Q: What does HSE06-D3(BJ)//r²SCAN+rVV10 give for the reaction Si-H* + MoOCl4 → Si-MoOCl3* + HCl on H/Si(110) (1 H on each first-layer Si) (1.25 nm² cell) (remark: not checked against measurements)?
A: The ΔE_rxn (separated reactants → separated products) is 0.47 eV and the reaction energy from the separated reactants to the separated products, with the surface annealed is -0.01 eV.

Q: What does transition-state theory on rev-vdW-DF2//r²SCAN+rVV10 give for the reaction [C4H9S]* + HfI4 → I* + [C4H9S]HfI3 at a full inhibitor layer of butanethiol (bound by BuSH → C4H9S* + ½ H2; 6.1 per nm²), less one molecule per cell, on bare W(110) (1.48 nm² cell, gas at 10 Pa) (remark: not checked against measurements; from a constrained structure, not a true saddle; the reference layer relaxed to a lower form; the top may be a constrained point on the way into the layer; with estimated vibrations)?
A: The base-10 logarithm of the per-site net rate in s⁻¹ at 150 °C, assuming no competing reactions is -26.9, the base-10 logarithm of the per-site net rate in s⁻¹ at 250 °C, assuming no competing reactions is -22.1 and the base-10 logarithm of the per-site net rate in s⁻¹ at 350 °C, assuming no competing reactions is -18.8.

Task: estimate the transition-state theory on HSE06-D3(BJ)//r²SCAN+rVV10 result for the reaction Ru(tmm)(CO)3 → RuC7H6O3* (in which the surface's O-H bond parts; Ru(tmm)(CO)3 = tricarbonyl(trimethylenemethane)ruthenium) at a full inhibitor layer of (dimethylamino)trimethylsilane (bound by SiMe3(NMe2) + H* → SiC3H9* + C2H7N; 3.1 per nm²) on monoclinic HfO₂(-111) hydroxylated to 2.3 OH/nm² at terminal sites and 2.3 OH/nm² at bridging sites (1.31 nm² cell, gas at 10 Pa) (remark: not checked against measurements; a higher saddle may lie on the way; other bonds change too; the product can fall back, so it assumes a further step that takes 1 s; with estimated vibrations).
Answer: base-10 logarithm of the per-site net rate in s⁻¹ at 150 °C, assuming no competing reactions -48.3, base-10 logarithm of the per-site net rate in s⁻¹ at 250 °C, assuming no competing reactions -42.0 and base-10 logarithm of the per-site net rate in s⁻¹ at 350 °C, assuming no competing reactions -37.7

Task: estimate the optB88-vdW//r²SCAN+rVV10 result for the reaction Ru(tmm)(CO)3 → C7H5O3Ru* + H* (by C-H scission; Ru(tmm)(CO)3 = tricarbonyl(trimethylenemethane)ruthenium) at a full inhibitor layer of 1-octanethiol (bound by OctSH → C8H17S* + ½ H2; 5.7 per nm²), less one molecule per cell, on bare Ru(0001) (1.57 nm² cell) (remark: not checked against measurements; the inhibitors move aside, over an unknown barrier; the reference layer relaxed to a lower form).
Answer: reaction energy before product desorption, relative to the separated reactants 0.45 eV

Q: What does optB88-vdW//r²SCAN+rVV10 give for the reaction MoCl5 → MoCl4* + Cl* at a full inhibitor layer of butylphosphonic acid (bound by BuPO3H2 → PC4H10O3* + ½ H2; 5.2 per nm²), less one molecule per cell, on uncovered cubic TaN(100) in a distorted form (1.54 nm² cell) (remark: not checked against measurements; its electronic state is in doubt; the ideal slab's distortion is peculiar to this cell; the reference layer relaxed to a lower form; the top may be a constrained point on the way into the layer)?
A: The ETS relative to the separated reactants is -1.06 eV and the transition-state energy difference between the inhibited and uninhibited surfaces (inhibited − uninhibited, each at its best site) is 5.68 eV.

Task: estimate the transition-state theory on optB88-vdW//r²SCAN+rVV10 result for the reaction Ru(EtCp)2 → Ru(EtCp)* + EtCp* (Ru(EtCp)2 = bis(ethylcyclopentadienyl)ruthenium) on Co(0001) precovered with one monolayer of H in threefold fcc hollows (0.84 nm² cell, gas at 10 Pa) (remark: r2SCAN+rVV10 missed its lab check on sticking probabilities; a higher saddle may lie on the way; an unconfirmed saddle; another reaction may be faster; crowded by its periodic images; with estimated vibrations).
Answer: log10(k/s⁻¹) from the adsorbed state at 250 °C -8.0

Task: estimate the transition-state theory on rev-vdW-DF2//r²SCAN+rVV10 result for the reaction HfCp(OMe)3 → Hf(C5H5)(OMe)2* + OMe* (HfCp(OMe)3 = (cyclopentadienyl)trimethoxohafnium) at a full inhibitor layer of butanethiol (bound by BuSH → C4H9S* + ½ H2; 6.1 per nm²), less one molecule per cell, on bare copper(111) (1.48 nm² cell, gas at 10 Pa) (remark: not checked against measurements; the inhibitors move aside, over an unknown barrier; with estimated vibrations).
Answer: Arrhenius activation energy of the reaction from the adsorbed state at 250 °C 3.05 eV, log10(k/s⁻¹) from the adsorbed state at 250 °C -18.9 and base-10 logarithm of the per-site forward rate in s⁻¹ at 250 °C, assuming no reverse reaction -27.8

Q: What does r²SCAN+rVV10 give for MoCl5 adsorbed on a full inhibitor layer of (dimethylamino)dimethyl(3,3,3-trifluoropropyl)silane (bound by SiMe2(C2H4CF3)(NMe2) → SiC7H15NF3* + ½ H2; 2.0 per nm²) on bare molybdenum(110) (1.54 nm² cell) (remark: not checked against measurements; the adsorbed precursor is ionized, so this holds only at about one per cell)?
A: The molecular adsorption energy (negative if bound) is -2.24 eV.

Task: estimate the r²SCAN+rVV10 result for the reaction Ru(EtCp)2 → C14H17Ru* + H* (by C-H scission; Ru(EtCp)2 = bis(ethylcyclopentadienyl)ruthenium) at a full inhibitor layer of acetic acid (bound by AcOH + OH* → C2H3O2* + H2O; 4.1 per nm²) on amorphous MoO3 with 4.1 OH per nm² (a model of molybdenum's native oxide) (1.46 nm² cell) (remark: not checked against measurements; a structure isn't fully relaxed; one patch of a glass that a learned potential made; other bonds change too; the reference layer relaxed to a lower form).
Answer: ETS relative to the separated reactants -0.12 eV, transition-state energy difference between the inhibited and uninhibited surfaces (inhibited − uninhibited, each at its best site) -0.17 eV and reaction energy before product desorption, relative to the separated reactants -0.48 eV

Q: What does transition-state theory on rev-vdW-DF2//r²SCAN+rVV10 (no better than guessing on published processes) give for the initial uptake of methoxo(methyl)bis(methylcyclopentadienyl)hafnium with no inhibitor on bare Cu(111) versus α-cristobalite SiO2(101) with 4.9 NH2 per nm² (precursor at 10 Pa) (remark: this method missed its lab check on sticking probabilities; first steps on ideal surfaces, not a film's selectivity; the limits are for a further step that takes 1 s or no time; the slab has a lower form; this approach missed its lab check on selectivity; uptake on Cu(111) may be too high)?
A: The lower limit of log10 of the uptake rate on Cu(111) over that on aminated cristobalite (150 °C) is 2.7, the lower limit of log10 of the uptake rate on Cu(111) over that on aminated cristobalite (250 °C) is 2.3, the lower limit of log10 of the uptake rate on Cu(111) over that on aminated cristobalite (350 °C) is 2.1, the upper limit of log10 of the uptake rate on Cu(111) over that on aminated cristobalite (150 °C) is 11.0, the upper limit of log10 of the uptake rate on Cu(111) over that on aminated cristobalite (250 °C) is 9.0 and the upper limit of log10 of the uptake rate on Cu(111) over that on aminated cristobalite (350 °C) is 7.8.

Task: estimate the HSE06-D3(BJ)//r²SCAN+rVV10 result for HfCl4 adsorbed on a full inhibitor layer of aniline (bound by aniline + OH* → C6H6N* + H2O; 4.9 per nm²), less one molecule per cell, on hydroxylated wurtzite ZnO(0001), with 5.6 bridging OH per nm² (1.44 nm² cell) (remark: not checked against measurements; the polar slab has an unscreened field).
Answer: molecular adsorption energy (negative if bound) -0.72 eV

Q: What does r²SCAN+rVV10 give for trihydrido(trimethylamine)aluminium adsorbed on a full inhibitor layer of butanethiol (bound by BuSH → C4H9S* + ½ H2; 5.6 per nm²) on bare TiN(100) slab (1.78 nm² cell) (remark: the reference layer relaxed to a lower form)?
A: The shortest distance from the molecule's Al to an inhibitor's H is 3.03 Å and the adsorbate net charge from Bader analysis is 0.02 e.

Q: What does transition-state theory on HSE06-D3(BJ)//r²SCAN+rVV10 give for the reaction Ru(dmbd)(CO)3 → RuC9H10O3* (in which the surface's O-H bond parts; Ru(dmbd)(CO)3 = tricarbonyl(2,3-dimethylbutadiene)ruthenium) on hydroxylated hexagonal La2O3(0001), with 10.0 OH per nm² (1.20 nm² cell, gas at 10 Pa) (remark: r2SCAN+rVV10 missed its lab check on sticking probabilities; the slab has a lower form; the surface has many forms, and lower ones may exist)?
A: The Arrhenius activation energy of the reaction from the adsorbed state at 250 °C is 0.67 eV, the log10(k/s⁻¹) from the adsorbed state at 250 °C is 5.1, the log10(k_rev/s⁻¹) at 250 °C is 3.4 and the base-10 logarithm of the per-site forward rate in s⁻¹ at 250 °C, assuming no reverse reaction is 0.1.

Q: What does r²SCAN+rVV10 give for tetrakis(dimethylamido)hafnium adsorbed on a full inhibitor layer of acetic acid (bound by AcOH + OH* → C2H3O2* + H2O; 5.6 per nm²), less one molecule per cell, on Cu₂O(100) with 5.6 bridging OH per 100 Å² (model for the native oxide on copper) (1.43 nm² cell)?
A: The minimum N(molecule)–H(surface) distance is 1.53 Å, the shortest distance from the molecule's Hf to an inhibitor's O is 2.27 Å, the vertical distance of the precursor's Hf above the undisturbed layer's highest heavy atom is 0.8 Å and the adsorbate net charge from Bader analysis is 0.10 e.

Task: estimate the transition-state theory on r²SCAN+rVV10 (no better than guessing on published processes) result for the initial uptake of (cyclopentadienyl)tris(dimethylamido)zirconium with no inhibitor on bare TiN(100) vs. a-SiO₂, σ(OH) = 4.1 nm⁻² (precursor at 10 Pa) (remark: this method missed its lab check on sticking probabilities; first steps on ideal surfaces, not a film's selectivity; one patch of a glass that a learned potential made; the slab has a lower form; this approach missed its lab check on selectivity; uptake on SiO2 may be too high; uptake on TiN(100) may be too high).
Answer: decades of uptake selectivity, TiN(100) over SiO₂, at 150 °C 0.0, decades of uptake selectivity, TiN(100) over SiO₂, at 250 °C 0.0 and decades of uptake selectivity, TiN(100) over SiO₂, at 350 °C -0.2

Q: What does transition-state theory on HSE06-D3(BJ)//r²SCAN+rVV10 give for the reaction O-H* + SiMe3(NMe2) → O-SiMe3* + HNMe2 (SiMe3(NMe2) = (dimethylamino)trimethylsilane) on amorphous Ta₂O₅ with 4.7×10¹⁴ OH/cm² (1.27 nm² cell, gas at 10 Pa) (remark: r2SCAN+rVV10 missed its lab check on sticking probabilities; a lower path may exist; one patch of a glass that a learned potential made; the slab has a lower form)?
A: The base-10 logarithm of the per-site net rate in s⁻¹ at 150 °C, assuming no competing reactions is 4.2, the base-10 logarithm of the per-site net rate in s⁻¹ at 250 °C, assuming no competing reactions is 3.3, the base-10 logarithm of the per-site net rate in s⁻¹ at 350 °C, assuming no competing reactions is 2.3 and the base-10 logarithm of the per-site net rate in s⁻¹ at 450 °C, assuming no competing reactions is 1.5.